Calculated properties

Formula; Space group; System; Theory; Remark; Result
Al₆Ba₅; P-6m2, hexagonal; neutral Ba interstitial (Baᵢ), 33-atom host supercell, Al-rich regime; DFT-PBEsol; -; formation energy 1.9 eV
SnMgGe₂O₇; C2, monoclinic; -; DFT-HSE06; -; "calculated widest gap in the density of states around EF 4.663 eV; calculated highest occupied to lowest unoccupied eigenvalue gap 4.663 eV"
Po₂S₃O; Pn-3m, cubic; -; DFT (LDA); doubtful: it includes the strain energy of another functional's geometry; formation energy per atom -0.1 eV atom⁻¹
SnLa₂SrO₆; P2₁/c, monoclinic; substitutional Nb on the Sn site (NbSn), substitution level 1/4; CAM-B3LYP; doubtful; calculated widest gap in the density of states around EF 4.652 eV
Ca3Mg2Al7; -; (100) film, about 14 Å thick (on the ordered crystal's own axes); DFT-HSE06; doubtful: a label or description may not fit the structure that was computed; electron work function 3.4 eV
Al₂Co₄NbTi; P-4m2, tetragonal; neutral missing Nb atom (VNb), 32-atom supercell, referenced to the pure elements; DFT-PBEsol; doubtful; formation energy 1.2 eV
GaCu₂Y₃Mg₃; P-62m, hexagonal; substitutional Li on the Mg site (LiMg), substitution level 1/9; DFT-r2SCAN; -; density of electronic states g(E) within roughly 0.4 eV on either side of the Fermi level 0.659 states/eV per atom
NbHf₂TiO₈; Cmmm, orthorhombic; neutral interstitial Li (Liᵢ), supercell size: 24 atoms; r2SCANh; -; "calculated widest gap in the density of states around EF 2.568 eV; calculated highest occupied to lowest unoccupied eigenvalue gap 0.000 eV; total magnetic moment per cell 3 Bohr magnetons; largest atomic spin magnetic moment 0.576 Bohr magnetons"
Zn₅Hg₂Te₇; R3m, rhombohedral; neutral missing Te atom (VTe) (site 1 of 7), supercell size: 42 atoms; DFT-r2SCAN; -; "average outward relaxation of the first-neighbor shell around the defect -0.049 angstrom; displacement d_max of the most displaced host atom 2.131 angstrom"
YScAs; P4/nmm; (101) surface, 10.8 Å film; DFT-HSE06; doubtful: it includes the strain energy of another functional's geometry; surface energy per unit area 1.6 J/m2
Ca3SnSe4; P4/mmm; (110) surface, 14.7 Å film; DFT-PBEsol; -; calculated band gap 0.6 eV
Sn2GeSi; P21/m; (010) surface, 8.6 Å film, hydrogen-capped; LAK; doubtful: it includes the strain energy of another functional's geometry; γ (relative to bulk and molecular H₂) 0.282 J/m2
NbTaC₂; P-1, triclinic; neutral missing C atom (VC) (site 2 of 5), 32-atom supercell, referenced to the pure elements; PET-MAD-S 1.6 (machine-learned potential); -; formation energy 0.4 eV
CdO; Fm-3m; Lu substituting for Cd, 25% Lu; rMS-RPBEl; -; density of electronic states g(E) within roughly 0.4 eV on either side of the Fermi level 0.102 states/eV per atom
GaCo₃Mg₂; P6₃/mmc, hexagonal; -; DFT-PBEsol; -; "density of electronic states g(E) within roughly 0.4 eV on either side of the Fermi level 0.900 states/eV per atom; spin polarization P close to the Fermi level -52.00 %; arithmetic mean of the Voigt and Reuss shear moduli 62.46 GPa; Young's modulus (Voigt–Reuss–Hill average) 160.9 GPa; elastic stiffness coefficient c11 224.8 GPa; elastic stiffness coefficient c12 96.25 GPa"
Zn₂Ag₃La; P6/mmm, hexagonal; neutral antisite Ag on the Zn sublattice (AgZn), supercell size: 36 atoms; DFT-HSE06; -; density of electronic states g(E) within roughly 0.4 eV on either side of the Fermi level 0.479 states/eV per atom
MgLa2Y; I-4m2; neutral Mg-on-La antisite (site 2 of 2), 36-atom cell, from the pure elements; DFT-PBEsol; -; formation energy 0.1 eV
ScPbIO6; P312; (11-20) surface, 8.1 Å film; DFT-PBEsol; -; CBM depth below vacuum 5.4 eV
RuZr₆S; P-1, triclinic; -; PET-OMat-S (machine-learned potential); -; formation energy per atom -0.5 eV atom⁻¹
Mn₃P; Cmcm, orthorhombic; -; DFT-HSE06; not the ground state; net magnetic moment μ 2.7 μB per atom
SnPd₂Y; P6₃/mmc, hexagonal; neutral Pd interstitial (Pdᵢ), 32-atom supercell, referenced to the pure elements; MACE-MPA-0 (machine-learned potential); -; formation energy -0.6 eV
CuNi₂Ru₂; I4/mmm, tetragonal; (110) slab, slab thickness = 7.4 Å; DFT-r2SCAN; -; surface energy per unit area 2.7 J/m2
Pt₂Ti₂Mg; P4/mbm, tetragonal; -; MACE-MPA-0 (machine-learned potential); -; min. optical phonon freq. at Γ (imag. as negative) 66.18 cm-1
β-InSe; -; substitutional Be on the Se site (BeSe), substitution level 1/16; r2SCAN+D3(BJ); -; "lattice constant a 4.023 angstrom; cell parameter along the c axis 16.90 angstrom; mean distance between the dopant and its 3 nearest neighbours 2.473 angstrom; change in average atomic volume -0.696 %"